{"compound": "Y₅AuTe₄", "system": "(001) film, ≈9-Å-thick layer, indices in the ordered crystal's lattice basis", "method": "optB88-vdW", "DOS within ~0.2 eV of EF [states/eV per atom]": 0.708}
{"compound": "Hf2Zr2VN5", "space_group": "C2/m", "system": "(110) surface, 11.9 Å film", "method": "r2SCAN", "remark": "doubtful", "DOS within ~0.2 eV of EF [states/eV per atom]": 0.255, "spin polarization around the Fermi energy [%]": -17.79, "max. atomic spin moment ms [Bohr magnetons]": 1.877}
{"compound": "Ru₄RhNi (112̄0) surface", "space_group": "P3m1", "system": "t_film = 8.0 Å", "method": "HSE06", "DOS within ~0.2 eV of EF [states/eV per atom]": 0.883}
{"compound": "YAu", "space_group": "Cmcm", "system": "(100) surface, 7.4 Å film", "method": "r²SCAN+SOC", "DOS within ~0.2 eV of EF [states/eV per atom]": 0.850}
{"compound": "Ag₂SbF₈ (010) surface", "space_group": "C2/m", "system": "t_film = 7.7 Å", "method": "BEEF-vdW", "DOS within ~0.2 eV of EF [states/eV per atom]": 0.335}
{"compound": "HfPt2", "space_group": "I4/mmm", "system": "(100) surface, 8.6 Å film", "method": "PBEsol", "DOS within ~0.2 eV of EF [states/eV per atom]": 0.468}
{"compound": "CaPt2GaSn", "space_group": "P4/nmm", "system": "(101) surface, 7.9 Å film", "method": "PBEsol", "DOS within ~0.2 eV of EF [states/eV per atom]": 0.473}
{"compound": "Zr₄GeC₂As (112̄0) surface", "space_group": "P6̄m2", "system": "t_film = 5.0 Å", "method": "LDA", "DOS within ~0.2 eV of EF [states/eV per atom]": 0.495}
{"compound": "La₂Ni₃Si₂", "system": "(001) film, thickness t ≈ 12 Å (ordered-cell indices), Pd substitution at the outermost Ni sites", "method": "PBEsol", "DOS within ~0.2 eV of EF [states/eV per atom]": 0.654}
{"compound": "WB₄ (101̄0) surface", "space_group": "P6₃/mmc", "system": "t_film = 7.6 Å", "method": "PBEsol", "DOS within ~0.2 eV of EF [states/eV per atom]": 0.267}
{"compound": "BaAg₃Sn", "space_group": "I4mm", "method": "r2SCAN", "DOS within ~0.2 eV of EF [states/eV per atom]": 0.395}
{"compound": "MgYPdAg (110) surface", "space_group": "F4̄3m", "system": "t_film = 21.6 Å", "method": "LDA", "DOS within ~0.2 eV of EF [states/eV per atom]": 0.643}
{"compound": "Hf₂Ru (110) surface", "space_group": "P4/mmm", "system": "t_film = 9.1 Å", "method": "LDA", "DOS within ~0.2 eV of EF [states/eV per atom]": 0.749}
{"compound": "RhPd", "space_group": "P3m1", "system": "(11-20) surface, 9.5 Å film", "method": "r2SCAN", "DOS within ~0.2 eV of EF [states/eV per atom]": 1.720}
{"compound": "V₂Pt (001) surface", "space_group": "I4/mmm", "system": "t_film = 11.8 Å", "method": "HSE12", "DOS within ~0.2 eV of EF [states/eV per atom]": 0.801}
{"compound": "CoTi₂Ge₂ (100) surface", "space_group": "P4/mbm", "system": "t_film = 12.1 Å", "method": "SOGGA", "DOS within ~0.2 eV of EF [states/eV per atom]": 0.626}
{"compound": "HfZr₂TiN₄ (010) surface", "space_group": "C2/m", "system": "t_film = 6.3 Å", "method": "r2SCAN", "DOS within ~0.2 eV of EF [states/eV per atom]": 0.471}
{"compound": "Ti2GaC MAX phase", "space_group": "P63/mmc", "system": "(11-20) surface, 4.6 Å film", "method": "r²SCAN+SOC", "DOS within ~0.2 eV of EF [states/eV per atom]": 0.677}
{"compound": "Pd₂AuCu₂ (001) surface", "space_group": "C2/m", "system": "t_film = 12.9 Å", "method": "WC", "remark": "doubtful", "DOS within ~0.2 eV of EF [states/eV per atom]": 0.334}
{"compound": "HfTi₂Si₂", "space_group": "P4/mbm", "method": "HSE06", "DOS within ~0.2 eV of EF [states/eV per atom]": 0.551}
{"compound": "Hf5Ru4Zn", "space_group": "P4/mmm", "method": "r2SCAN", "DOS within ~0.2 eV of EF [states/eV per atom]": 0.169}
{"compound": "Zr₃RuO", "space_group": "Cmcm", "method": "PBEsol", "DOS within ~0.2 eV of EF [states/eV per atom]": 0.581, "VRH shear modulus G [GPa]": 75.08, "Young's modulus (Voigt–Reuss–Hill average) [GPa]": 196.8, "Poisson's ratio νH in the Hill approximation": 0.311, "polycrystalline longitudinal sound velocity [km/s]": 5.862, "aggregate shear-wave velocity VS [km/s]": 3.071}
{"compound": "Ta5W", "space_group": "Cmmm", "method": "PBEsol", "DOS within ~0.2 eV of EF [states/eV per atom]": 1.101}
{"compound": "RhPt₂Ga₂ (101̄0) surface", "space_group": "P3̄m1", "system": "t_film = 10.7 Å", "method": "r2SCAN", "DOS within ~0.2 eV of EF [states/eV per atom]": 0.276}